Computed values

isolated slab with 4 metal-atom layers built from bulk P42/nmc HfO$_{2}$ in the (110) orientation, orientation given in the axes of a 3.6 × 3.6 × 5.2 Å cell, both faces clean, constrained to its original symmetry / r2SCAN+rVV10 (remark: not checked against measurements; keeps its phase only while its symmetry is held) / average cation Bader charge in cation layer 1 from the surface (averaged over both surfaces): 2.59 e / average cation Bader charge in cation layer 2 from the surface (averaged over both surfaces): 2.66 e
Pca2_1 ZrO$_{2}$ (101) slab in vacuum (8 cation layers), P along c, adsorption of 2 OH⁻ on the P+ surface and 2 H⁺ on the P− surface per 37 Å² / r2SCAN+rVV10 (remark: not checked against measurements; it may have no barrier to the lower form; only metastable) / layer-averaged cation Bader charge (cation layer 1, numbered from the positive face of the polarisation): 2.63 e / layer-averaged cation Bader charge (cation layer 2, numbered from the positive face of the polarisation): 2.67 e / layer-averaged cation Bader charge (cation layer 3, numbered from the positive face of the polarisation): 2.68 e / layer-averaged cation Bader charge (cation layer 4, numbered from the positive face of the polarisation): 2.68 e / layer-averaged cation Bader charge (cation layer 5, numbered from the positive face of the polarisation): 2.68 e / layer-averaged cation Bader charge (cation layer 6, numbered from the positive face of the polarisation): 2.68 e
unsupported (100) nanosheet comprising 6 cationic layers of antipolar Pbca-Hf$_{0.5}$Zr$_{0.5}$O$_{2}$, hkl for a 10.0 × 5.2 × 5.1 Å cell, Hf/Zr planes alternating, 1 × (O → NH) per face per 27 Å² / r2SCAN+rVV10 (remark: not checked against measurements) / average cation Bader charge in cation layer 1 from the surface (averaged over both surfaces): 2.56 e / average cation Bader charge in cation layer 2 from the surface (averaged over both surfaces): 2.66 e / average cation Bader charge in cation layer 3 from the surface (averaged over both surfaces): 2.67 e
substrate-free TiO$_{2}$ film (tetragonal rutile, P42/mnm) with (101) orientation and 6 layers of cations, bare surfaces / r2SCAN+rVV10 (remark: not checked against measurements) / average cation Bader charge in cation layer 1 from the surface (averaged over both surfaces): 2.29 e / average cation Bader charge in cation layer 2 from the surface (averaged over both surfaces): 2.35 e / average cation Bader charge in cation layer 3 from the surface (averaged over both surfaces): 2.36 e
substrate-free film of 3 cation planes cut parallel to (110) from a halite-type MgO crystal (Fm-3m), bare surfaces / r2SCAN+rVV10 (remark: not checked against measurements) / average cation Bader charge in cation layer 1 from the surface (averaged over both surfaces): 1.65 e / average cation Bader charge in cation layer 2 from the surface (averaged over both surfaces): 1.66 e
theta-Al$_{2}$O$_{3}$ (100) slab model (space group C2/m, 6 cation layers, no substrate), orientation referred to a 11.8 Å × 2.9 Å × 5.6 Å cell, in-plane strain ε$_{xx}$ = ε$_{yy}$ = +2%, uncovered faces / r2SCAN+rVV10 (remark: not checked against measurements) / average cation Bader charge in cation layer 1 from the surface (averaged over both surfaces): 2.50 e / average cation Bader charge in cation layer 2 from the surface (averaged over both surfaces): 2.51 e / average cation Bader charge in cation layer 3 from the surface (averaged over both surfaces): 2.51 e
free-standing wz-GaN(0001) (bulk space group P6_3mc, thickness of 10 cation layers), 2×2 surface unit cell, area 35 Å², 3 F⁻ added to the positively charged face and an equal number of H⁺ to the negatively charged face / r2SCAN+rVV10 (remark: not checked against measurements) / layer-averaged cation Bader charge (cation layer 1, numbered from the positive face of the polarisation): 1.76 e / layer-averaged cation Bader charge (cation layer 2, numbered from the positive face of the polarisation): 1.62 e / layer-averaged cation Bader charge (cation layer 3, numbered from the positive face of the polarisation): 1.62 e / layer-averaged cation Bader charge (cation layer 4, numbered from the positive face of the polarisation): 1.62 e / layer-averaged cation Bader charge (cation layer 5, numbered from the positive face of the polarisation): 1.62 e / layer-averaged cation Bader charge (cation layer 6, numbered from the positive face of the polarisation): 1.62 e